compound	case	functional	remark	log10 k$_b$ (s⁻¹ per site, unit coverages) at 300 °C
the reaction Ir(C2H4)2(acac)* + O* → Ir(C2H4)2* + CH3C(O)2CHC(CH3)O* on Ir(100)	acac: acetylacetonate	harmonic transition-state theory on RPBE//rev-vdW-DF2	a bond is so stretched that an adsorbate may be little more than its pieces; the path may rise further; only an estimate, as no saddle converged	-2.3
SiH$_4$(a) → SiH$_3$(a) + H(a) on the Mo(321) surface with a preadsorbed silicon density of 5.4 atoms/nm²	in-plane cell area 1.11 nm²	harmonic transition-state theory on r²SCAN+rVV10//rev-vdW-DF2	the same calculation in rev-vdW-DF2 missed its lab check on clean surfaces' barriers; an adsorbed state may be short-lived	3.8